Computed values

orthorhombic Cr2N (Pnnm), double counting: fixed, bands: r2scan, kelvin: 600; r2SCAN+DMFT at 600 K with a fixed double counting, paramagnetic; DMFT spectral gap in the paramagnetic state: 0.0 eV; largest long-time local moment (z component, paramagnetic DMFT): 0.69 Bohr magnetons; largest DMFT instantaneous on-site magnetic moment (z component): 2.16 Bohr magnetons; vs experiment: Cr2N (P-31m): band gap 0 eV (metallic, no gap)